Within HSE, In₂AlGaP₂As₂ (Cmm2, orthorhombic) is found to have an E − E(P2 ordering) of 0.079 meV atom⁻¹.

Within GGA-PBEsol, HfGe₃O₈ (P1̄, triclinic) (ordering with P1̄ symmetry, 46% of pairs unlike) is found to have an E − E(P2 ordering) of 0.002 meV atom⁻¹.